Formula & System & Functional & Remark & Stable charge across the gap of monolayer WSe2 [e] \\
\hline
twofold-coordinated O with a dangling bond (bonded to two Hf) near the a-HfO₂/monolayer-WSe₂ interface & 1.2 Å deep in a-HfO₂, measured from interface 2 & r²SCAN+rVV10 & one site in one model; shallow levels aren't counted & -1 \\